DFT results

Within revPBE, an atomically thin sheet of GeBiSbTe4 is found to have a computed band gap of 0.28 eV.
Within GGA-PBEsol, CdCuO2 (P4/mmm) is found to have a computed band gap of 0.00 eV.
W2O3Te3 (#35) (P = 4 GPa) was studied in r²SCAN, where its computed band gap equals 0.00 eV.
Within HSE06@PBE, CaH12O6Br2 (P321) (-0.5% uniaxial strain along [0001]) is found to have a computed band gap of 5.45 eV.
Within GGA-PBE, Mo2CoPdSi2 (R-3m) is found to have a computed band gap of 0.00 eV.
defect chalcopyrite HgAl2Se4 (I-4) was studied in HSE06@PBE, where its computed band gap equals 2.39 eV.
Within DFT-LDA, CoPt4Pd3Si8 (#6) (under uniaxial strain of +3.6% in the [100] direction, other dimensions fixed) is found to have a computed band gap of 0.00 eV.
InAlPCl (R3m) was studied in DFT-LDA, where its computed band gap equals 0.38 eV.
MgCd2ZnO4 (Pm) was studied in GW (G₀W₀@PBE), where its computed band gap equals 1.32 eV.
Measurements on Mg0.5Zn0.5O (alloy) find a band gap of 4.5 eV (film, metastable solid solution). Within GGA-PBE, MgZnO2 (P3m1) (-1% biaxial strain in the (10-10) plane) is found to have a computed band gap of 1.71 eV.
Within GGA-PBE, Sn2GeSi3N8 (#6) (-1% equibiaxial strain in (010)) is found to have a computed band gap of 1.93 eV.
AlGaAs2 (P-4m2) (-0.8% biaxial strain in the (001) plane) was studied in r²SCAN, where its computed band gap equals 1.69 eV.
PbCdTe2 (#166) was studied in rSCAN (remark: doubtful: so small a gap may close between the k-points), where its computed band gap equals 0.04 eV.
Within HSEsol, TiSiS4 (P-4m2) is found to have a computed band gap of 1.51 eV.
PtSbTe3 (#166) was studied in LDA (VWN), where its computed band gap equals 0.00 eV.
AlB3N4 (#44) (P = 2 GPa) was studied in HSE06@PBE, where its computed band gap equals 3.62 eV.